[r2SCAN] Na3BN2 in P21/c, (110) surface: γ_surf = 0.58 J m-2
[r2SCAN] B3AsP2 in Cc, (101)-oriented surface: γ_surf = 1.91 J m-2
[r2SCAN] Ba2Sr3O(O2)4 in C2/m, (101) surface: γ_surf = 0.34 J m-2
[r2SCAN] Th3UC4 in Cmmm, (010) surface: γ_surf = 0.99 J m-2
[r2SCAN] Ti2Co3Ni3 in P-6m2, (10-10)-oriented surface: γ_surf = 2.47 J m-2
[r2SCAN+rVV10] Mg3GaN in Pm-3m, (310) surface: γ_surf = 1.25 J m-2
[r2SCAN+U] Ni4PtO6 in Fddd, (103)-oriented surface: γ_surf = 1.22 J m-2
[r2SCAN] La2IrTa3O12 in P21, (101)-oriented surface: γ_surf = 1.30 J m-2
[r2SCAN] W3Al in Pm-3n, (110)-oriented surface: γ_surf = 3.22 J m-2
[r2SCAN] V-phase Sc2AlSi2, (110)-oriented surface: γ_surf = 1.46 J m-2
[r2SCAN] YZn3P3 in P63/mmc, (20-21)-oriented surface (remark: may be polar): γ_surf = 0.84 J m-2
[r2SCAN] Ti3Ru6AlSi2 in C2/m, (11-2) surface: γ_surf = 2.94 J m-2
[r2SCAN+U] BaLa2Fe2O7 in P42/mnm, (113) surface: γ_surf = 1.18 J m-2
[r2SCAN] LiLuHf4Zr15O39 in P1, (011) surface: γ_surf = 1.26 J m-2
[r2SCAN] CoOs3Si4 in R3, (0001)-oriented surface: γ_surf = 2.17 J m-2
[r2SCAN+rVV10] Cu2Hg2CdBe3Al2Te10 in C2, (150)-oriented surface: γ_surf = 0.48 J m-2